Simulation summary

Ti-site Ga in rutile O2Ti [P4_2/mnm] (charge +1, spin 1, about Cs symmetry, nucleus: Ti with 6 O at 1.83 to 2.13 Å, 2.12 Å from the atom with the most spin) was studied in r2SCAN on HSE06 geometries (remark: in a test radical the isotropic part was over 25% off the all-electron value), where its isotropic ⁴⁷Ti hyperfine coupling a equals 4.32 MHz and its axial ⁴⁷Ti hyperfine coupling b (A∥ = a + 2b) equals -0.06 MHz.